Crystal & Space group & Functional & Result \\
\hline
ThRb$_{2}$O$_{3}$ & C2/m & r2SCAN + SOC & spin-orbit-induced spin splitting in the valence band 0.00 meV; linear spin-splitting coefficient for holes 0.00 eV Å; conduction-electron spin splitting 0.00 meV; linear spin-splitting coefficient of the conduction band 0.00 eV Å \\
CaIn2Te4 & I4/m & r2SCAN + SOC & spin-orbit-induced spin splitting in the valence band 0.00 meV; linear spin-splitting coefficient for holes 0.00 eV Å; conduction-electron spin splitting 0.00 meV; linear spin-splitting coefficient of the conduction band 0.00 eV Å \\
Mg2SnI6 & C2/m & r2SCAN + SOC & spin-orbit-induced spin splitting in the valence band 0.00 meV; linear spin-splitting coefficient for holes 0.00 eV Å; conduction-electron spin splitting 0.00 meV; linear spin-splitting coefficient of the conduction band 0.00 eV Å \\
C2H7NO2S & P21/c & r2SCAN + SOC & spin-orbit-induced spin splitting in the valence band 0.00 meV; linear spin-splitting coefficient for holes 0.00 eV Å; conduction-electron spin splitting 0.00 meV; linear spin-splitting coefficient of the conduction band 0.00 eV Å \\
Sn$_{3}$K$_{2}$Br$_{8}$ & C2/m & r2SCAN + SOC & spin-orbit-induced spin splitting in the valence band 0.00 meV; linear spin-splitting coefficient for holes 0.00 eV Å; conduction-electron spin splitting 0.00 meV; linear spin-splitting coefficient of the conduction band 0.00 eV Å \\
Nb$_{4}$CaO$_{11}$ & P6$_{3}$22 & r2SCAN + SOC & spin-orbit-induced spin splitting in the valence band 0.00 meV; conduction-electron spin splitting 54 meV \\
SnSr$_{2}$BaCl$_{8}$ & Pmmm & r2SCAN + SOC & spin-orbit-induced spin splitting in the valence band 0.00 meV; linear spin-splitting coefficient for holes 0.00 eV Å; conduction-electron spin splitting 0.00 meV; linear spin-splitting coefficient of the conduction band 0.00 eV Å \\
Na$_{2}$KSbF$_{6}$ & R3 & r2SCAN + SOC & spin-orbit-induced spin splitting in the valence band 2 meV; conduction-electron spin splitting 4 meV; linear spin-splitting coefficient of the conduction band 0.09 eV Å \\
GaAs3O9 & Cc & r2SCAN + SOC & spin-orbit-induced spin splitting in the valence band 0.00 meV; conduction-electron spin splitting 0.00 meV \\
Lu$_{2}$O$_{2}$Se & P6$_{3}$/mmc & r2SCAN + SOC & spin-orbit-induced spin splitting in the valence band 0.00 meV; linear spin-splitting coefficient for holes 0.00 eV Å; conduction-electron spin splitting 0.00 meV; linear spin-splitting coefficient of the conduction band 0.00 eV Å \\
InLiK$_{2}$As$_{2}$ & Cmce & r2SCAN + SOC & spin-orbit-induced spin splitting in the valence band 0.00 meV; linear spin-splitting coefficient for holes 0.00 eV Å; conduction-electron spin splitting 0.00 meV; linear spin-splitting coefficient of the conduction band 0.00 eV Å \\
ordered Cs$_{0.5}$Rb$_{0.5}$CdSb & P$\bar{3}$m1 & r2SCAN + SOC & spin-orbit-induced spin splitting in the valence band 0.00 meV; linear spin-splitting coefficient for holes 0.00 eV Å; conduction-electron spin splitting 0.00 meV; linear spin-splitting coefficient of the conduction band 0.00 eV Å \\